Simulation summary

Formula  System  Method  Remark  Result
cleavage of the Si-N bond in SiF<sub>3</sub>-N(SiH<sub>3</sub>)<sub>2</sub> (a Si3N4 model cluster) by aqueous F⁻  6 added explicit waters, c(etchant) = 1 mol/L, along the associative path  ωB97M-V/SMD//B3LYP-D4  this method missed its lab check  electronic energy of the fourth transition state relative to the separated reactants (Si-N breaks) -102.6 kJ/mol; electronic energy of the product complex relative to the separated reactants -124.2 kJ/mol
splitting of the silicon model compound Si(SiH<sub>3</sub>)F<sub>2</sub>-SiH<sub>3</sub> at the Si-Si bond by the HF<sub>2</sub>⁻ anion in water  6 added explicit waters, c(etchant) = 1 mol/L, along the associative path  ωB97M-V/SMD//B3LYP-D4  this method missed its lab check  electronic energy of the fourth transition state relative to the separated reactants (2 H transfers) -24.1 kJ/mol; electronic energy of the product complex relative to the separated reactants -183.6 kJ/mol